When Si<sub>4</sub>AsN<sub>3</sub>O<sub>2</sub> in P1, #1 (P1 atomic arrangement with 42% mixed pairs) is calculated with HSE, the calculated VBM–CBM gap is 4.38 eV.

When Ce<sub>4</sub>Pt<sub>3</sub>Au in Pmm2, #25 (constrained to the La<sub>4</sub>Pt<sub>3</sub>Au lattice) is calculated with HSE, the calculated VBM–CBM gap is 0.00 eV.

We ran HSE on Ca<sub>2</sub>LaInSi in I4mm, #107 ((001) plane strained biaxially by -1.5%) and found that its calculated VBM–CBM gap is 0.00 eV.

We ran evGW0@r2SCAN on 2H-YCuO<sub>2</sub> ((10-10) in-plane biaxial strain of +2.4%, no out-of-plane cell relaxation) and found that its calculated VBM–CBM gap is 3.96 eV. In the lab, unstrained YCuO2 (phase not stated) shows an optical gap of 3.5 eV.

We ran rev-vdW-DF2 on SnGeSe<sub>4</sub> in C2/m, #12 (remark: doubtful: two programs disagree under rev-vdW-DF2) and found that its calculated VBM–CBM gap is 0.00 eV.

We ran HSE on CaSc<sub>2</sub>SiO<sub>6</sub> in Cc, #9 (constrained to the CaAl<sub>2</sub>SiO<sub>6</sub> lattice) and found that its calculated VBM–CBM gap is 6.32 eV.

We ran evGW0@r2SCAN on InGa<sub>7</sub>Te<sub>3</sub>Se<sub>5</sub> in P3m1, #156 ((0001) plane strained biaxially by -3%) and found that its calculated VBM–CBM gap is 0.85 eV.

When HgBe2Zn2STe4 in P1 is calculated with B1WC, the calculated VBM–CBM gap is 2.39 eV.